Computed values

* B8 baria, at 16 GPa: DFT-LDA electron effective mass m* 0.44 m0; vs observed: BaO (phase not stated) at ambient pressure: electron mass 0.86 m_e (500 to 700 K, polaron, Hall mobility)